Calculated properties

* clean Ta(110) surface, surface Ta atom (bonded to H and 10 Ta; level with the adsorbate-free surface's top heavy atom; one of 2 alike) beside reacted AlMe2(OiPr) (split into C5H12AlO (on Ta) and H (on Ta)), coverage 0.81 × 10¹⁴ cm⁻²: PBEsol ΔSCF on r2SCAN+rVV10 geometries (remark: its lab check passed, but had no case like this; other products may be lower) Ta 4f7/2 core-level binding energy (CLBE, Fermi-level reference, aligned to one measured peak) 21.87 eV, Ta 4f7/2 binding energy shift relative to the substrate peak 0.30 eV